{"formula": "InGaZnO4 with an amorphous structure", "case": "Zn atom (bonded to 4 O; 2.48 Å from the defect) at interstitial H (charge +1; as a hydroxyl; nearest metals Ga at 2.4 Å, Zn at 2.5 Å, In at 2.7 Å, Ga at 2.8 Å and In at 3.1 Å)", "xc": "r2SCAN meta-GGA", "remark": "not checked against measurements; a learned potential made the glass; without the cell's charged background, about 0.2 eV higher per unit of positive charge; with the core hole its sign may differ", "initial-state zinc 1s core-electron binding energy minus its mean value in the film without defects [eV]": 0.07, "Zn 1s binding energy shift in the initial-state approximation, relative to the same atom without the defect [eV]": 0.17}